Computed values

Task: estimate the BLYP result for the monoclinic SrLaO4 (010) surface [Cm, monoclinic] (6.1 Å film) (remark: doubtful: it includes the strain energy of another functional's geometry).
Answer: surface energy γ 0.72 J m⁻²